Simulation summary

Calculations on tetragonal CaHgMo2O8 (calcium mercury molybdenum oxide) (I-4) with r2SCAN meta-GGA yield a magnetic moment of 0.00 μB per atom.
With r2SCAN meta-GGA, we obtain for the (101) surface of Ca4NiAu7 (Pm) (no spin) a surface energy of 0.75 J/m².
With r2SCAN meta-GGA, we obtain for tetragonal Hf2OsCd intermetallic (P4/nmm) a magnetic moment of 0.00 μB per atom.
Calculations on cubic K3LuF6 (potassium lutetium fluoride) (Ia-3) with r2SCAN meta-GGA yield a density of 3.45 g/cm³, an energy above competing phases of 37 meV/atom and a cohesive energy of 4.75 eV/atom.